Compound; Symmetry; System; Method; Remark; DOS near E_F (about ±0.2 eV) [states/eV per atom]
TiTaGe2Si2; #5; (100) surface, 8.6 Å thin film; PBEsol; -; 0.560
YCoC2; #38; (010) surface, 6.8 Å thin film; PBE; doubtful; 0.425
ordered Zn0.5Cd0.5O; #123; (110) surface, 4.5 Å thin film; LDA+U; -; 0.064
PtCu3; #47; (110) surface, 6.5 Å thin film; PBEsol; doubtful; 0.381